Calculated properties

We ran AM05 on orthorhombic Co₂GaSn₃ (Fmm2, No. 42) (remark: doubtful: it includes the strain energy of another functional's geometry) and found that its E_mix (ref. CoSn₂ and CoGa₂, both I4/mcm) is 37.39 meV per atom.